Computed values

| Compound | Space group | Method | Result |
|---|---|---|---|
| thallium vanadium selenide (TlV5Se8) | Cm | DFT (r2SCAN) | energy above hull (E_hull) 4 meV atom⁻¹; crystal binding energy relative to isolated atoms 4.21 eV atom⁻¹; density 6.08 g/cm³; formation energy with SOC -0.936 eV atom⁻¹ |
| silver zinc fluoride (Ag6Zn3F14) | P3 | DFT (r2SCAN) | ab-plane hole mass 36 m_0; effective mass of holes in the c direction 22 m_0 |
| K4NpTa3O12 | Im-3m | DFT (r2SCAN) | formation energy from the elements -2.9 eV atom⁻¹ |
| barium vanadium oxide (Ba2VO4) | I4/mmm | hybrid DFT (HSE06) | maximum absolute site-projected moment within V spheres 0.78 Bohr magnetons |
| BaAg3In4 intermetallic | P4/mmm | DFT (r2SCAN) | G 17.3 GPa; Young's modulus (Y) 46.8 GPa; negative ratio of transverse to axial strain 0.35; density 7.41 g/cm³; bulk modulus 51.3 GPa; universal anisotropy index A^U 0.76 |
| Sc5Ir4Ga intermetallic | P4/mmm | DFT (r2SCAN) | G 64.7 GPa; Young's modulus (Y) 170 GPa; negative ratio of transverse to axial strain 0.31; density 10.4 g/cm³; bulk modulus 148 GPa; universal anisotropy index A^U 0.67 |
| Ba2CuZnMn2F14 | C2/c | r²SCAN+U | mean atoms-in-molecules (AIM) basin volume for Ba 23.0 Å^3; mean atoms-in-molecules (AIM) basin volume for Cu 9.1 Å^3; mean atoms-in-molecules (AIM) basin volume for Zn 9.1 Å^3; mean atoms-in-molecules (AIM) basin volume for Mn 7.4 Å^3; mean atoms-in-molecules (AIM) basin volume for F 13.1 Å^3 |
| Sc5MgAl3 intermetallic | P6_3/mcm | DFT (r2SCAN) | magnetization M 0.1 μ_B/atom |
| lithium plutonium oxide (Li4PuO4) | C2/m | r²SCAN+U | average Bader charge of Li 0.89 e; average Bader charge of Pu 2.25 e; average Bader charge of O -1.46 e |
| Y3Rh8In intermetallic | R3m | DFT (r2SCAN) | volume-normalized absorption cross section of a small nanosphere in water (400–700 nm) 15 μm²/μm³; volume-normalized absorption cross section of a small nanosphere in water (700–1350 nm) 3.3 μm²/μm³ |
| strontium nickel boride (Sr3Ni7B2) | R-3m | DFT (r2SCAN) | mean atoms-in-molecules (AIM) basin volume for Sr 16.6 Å^3; mean atoms-in-molecules (AIM) basin volume for Ni 15.2 Å^3; mean atoms-in-molecules (AIM) basin volume for B 8.4 Å^3 |
| La2CuZn4Ga3 intermetallic | P-4m2 | DFT (r2SCAN) | real part of the dielectric function at 633 nm 0.58; imaginary part of the relative permittivity at 633 nm 19 |